Computed values

When Be2TlRbF8 (C2/m) is calculated with r²SCAN, the distance to the next valence band is 0.00 eV.
We ran r²SCAN+rVV10 on MgCaK2Sb2 (P-4m2) and found that its field gradient Vzz (Sb) is -17.9 ×10²¹ V/m², its field gradient's asymmetry (Sb) is 0.64, its quadrupole coupling size (Sb) is 235 MHz and its highest NQR line (Sb) is 65.9 MHz.
We ran r²SCAN on Mn2Pd3Al (P2/m) (remark: metallic, and in good metals electrons carry most of the heat) and found that its bulk over shear modulus is 2.70, its longitudinal sound speed is 5.02 km/s, its transverse sound speed is 2.50 km/s, its mean sound speed is 2.81 km/s, its Debye temperature is 342 K and its minimum lattice thermal conductivity is 0.94 W/(m K).
We ran r²SCAN+rVV10 on In2ZnSeS3 (P1) and found that its elastic constant (C45) is -0.5 GPa, its elastic constant (C46) is 0.4 GPa and its elastic constant (C56) is 0.4 GPa.
When Ag3FeTi8 (P4/mmm) is calculated with r²SCAN, the width of hyperbolic range is 0.00 eV and the mean interband ε2 from 800 to 2500 nm is 35.
We ran r²SCAN on Cu3AsS4 (Pmn21) and found that its gap slope with pressure is 39.6 meV/GPa, its calculated gap slope with log volume is -3.22 eV, its calculated least direct gap slope with log volume is -3.22 eV and its hydrostatic bulk modulus is 81.3 GPa.
We ran r²SCAN+U on PaCoBaO5 (C2/c) and found that its mean Bader basin volume (Ba) is 25.0 Å³, its mean Bader basin volume (Co) is 10.5 Å³, its mean Bader basin volume (Pa) is 15.8 Å³ and its mean Bader basin volume (O) is 16.3 Å³.
We ran r²SCAN on Y8C4O3 (C2/m) and found that its mean Bader basin volume (Y) is 15.0 Å³, its mean Bader basin volume (C) is 19.3 Å³ and its mean Bader basin volume (O) is 15.0 Å³.
When Mn3CdI8 (R-3m) is calculated with r²SCAN+U+rVV10, the Curie Weiss temperature is 0.085 K.
We ran r²SCAN+rVV10 shifted to the HSE06 gap on CsInP2S7 (C2) and found that its onset of direct absorption at 1 per μm is 3.37 eV, its calculated onset above band gap is 0.22 eV, its onset of direct absorption at 10 per μm is 3.60 eV, its direct absorption at 589 nm is 0.00 per μm and its efficiency of an ideal solar cell 0.5 μm thick by direct absorption is 2.2 %.
When GaTaO4 (Pnc2) is calculated with r²SCAN, the bulk modulus is 215 GPa.
When C10H12S4 (P-1) is calculated with r²SCAN+rVV10, the electron mass (at 13° from [111]) is 2.0 m_e, the electron mass (at 9° from [1−11]) is 3.1 m_e and the electron mass (at 9° from [10−1]) is 39 m_e.
We ran r²SCAN on Al5IrHf (P4/mmm) and found that its mean Bader charge (Hf) is 0.94 e, its mean Bader charge (Ir) is -5.05 e and its mean Bader charge (Al) is 0.82 e.
When SnY6P2S3 (C2/m) is calculated with r²SCAN, the absorption of a small sphere in water (400 to 700 nm) is 17 μm²/μm³ and the absorption of a small sphere in water (700 to 1350 nm) is 15 μm²/μm³.
We ran r²SCAN on ZrYS3 (Pnma) and found that its elastic constant (C44) is 66.3 GPa, its elastic constant (C55) is 43.0 GPa and its elastic constant (C66) is 73.5 GPa.
When VCuFrF6 (Imma) is calculated with HSE06, the calculated band gap is 2.8 eV.
We ran r²SCAN on GaZn2PdLa (Imm2) and found that its mean Bader charge (La) is 1.55 e, its mean Bader charge (Pd) is -0.87 e, its mean Bader charge (Zn) is -0.21 e and its mean Bader charge (Ga) is -0.26 e.
We ran r²SCAN+rVV10 on SnCsS3 (P-1) and found that its mean electron effective mass is 0.86 electron masses.
When UNiLiS3 (P2_1/m) is calculated with r²SCAN, the field gradient Vzz (Li) is -0.03 ×10²¹ V/m², the field gradient Vzz (Ni) is 7.13 ×10²¹ V/m², the field gradient's asymmetry (Ni) is 0.65, the quadrupole coupling size (Ni) is 27.9 MHz and the highest NQR line (Ni) is 14.9 MHz.
We ran r²SCAN on RhCaSr2Ba (P4/mmm) and found that its states at the Fermi level is 0.55 per eV per atom.
When Ca2Rh3PtSn4 (P-4m2) is calculated with r²SCAN, the resistivity times mean free path along worst axis is 26.6 ×10⁻¹⁶ Ω m².
We ran r²SCAN+rVV10 on Cs3Na2I3Cl2 (I4/mmm) and found that its quadrupole coupling size (Cl) is 1.36 MHz and its highest NQR line (Cl) is 0.682 MHz.
When PuMn2Na3O6 (C2/m) is calculated with r²SCAN+U, the formation energy is -2.3 eV per atom.
We ran HSE06 on LiK2AsF6 (Fm-3m) and found that its calculated band gap is 6.0 eV.
We ran r²SCAN on Sn3AuCa3 (C2/m) and found that its mean Bader charge (Ca) is 1.38 e, its mean Bader charge (Au) is -1.29 e and its mean Bader charge (Sn) is -0.95 e.
When SnCe2H2 (I4/mmm) is calculated with r²SCAN, the sunlight absorbed by an opaque piece is 50 %, the daylight through a 10 nm film is 26 %, the width of hyperbolic range is 0.00 eV and the mean interband ε2 from 800 to 2500 nm is 24.
When ZrHTeBr (R3m) is calculated with r²SCAN + spin-orbit coupling, the valence spin splitting is 200 meV and the conduction spin splitting is 41 meV.
We ran r²SCAN shifted to the HSE06 gap on CaMgS2 (Cmcm) and found that its onset of direct absorption at 1 per μm is 4.32 eV, its calculated onset above band gap is 0.32 eV, its onset of direct absorption at 10 per μm is 4.80 eV, its direct absorption at 589 nm is 0.00 per μm and its efficiency of an ideal solar cell 0.5 μm thick by direct absorption is 0.0 %.
We ran r²SCAN on Ni2LaSrGe4 (Amm2) and found that its states at the Fermi level is 0.43 per eV per atom.
When ScBi3Se6 (P2_1/m) is calculated with r²SCAN+rVV10, the mean Bader charge (Bi) is 1.12 e, the mean Bader charge (Sc) is 1.80 e and the mean Bader charge (Se) is -0.86 e.
When ZnCo3Sc2 (R-3m) is calculated with r²SCAN, the volume is 14 Å³ per atom.
When Zn6PdCa12 (Im-3) is calculated with r²SCAN, the reflectance (450 nm) is 65 %, the reflectance (550 nm) is 68 %, the reflectance (633 nm) is 72 % and the reflectance (650 nm) is 73 %.